Simulation summary

Within DFT (r2SCAN), a Zn atom (bonded to 4 O; 3.28 Å from the defect) at an O vacancy holding two H (charge 0; as two H on metals; the missing O was bonded to 1 Ga and 2 Zn; nearest metals Zn at 1.5 Å, Zn at 2.7 Å, Zn at 2.8 Å, Zn at 3.5 Å and Ga at 3.5 Å) in amorphous InGaZnO4 (remark: such values missed their lab check; a learned potential made the glass; the structure isn't a minimum in HSE06; includes a lasting rearrangement of the glass; the sign means little, as η is near 1) is found to have a QCC C_Q for Zn-67 of -24.1 MHz and a η (EFG) of 0.96.